First-principles data

When PrCo2Al8 in Pbam is calculated with r2SCAN+DMFT at 600 K with a fixed double counting, paramagnetic (remark: 4f levels left out; 4f moments left out), the paramagnet's gap by DMFT is 0.0 eV, the mass enhancement by DMFT is 1.10, the electronic heat capacity coefficient γ by DMFT, per formula unit is 11.1 mJ/(mol K²), the largest instantaneous local moment along one axis by DMFT is 1.28 μB and the paramagnet's largest lasting local moment along one axis by DMFT is 0.05 μB.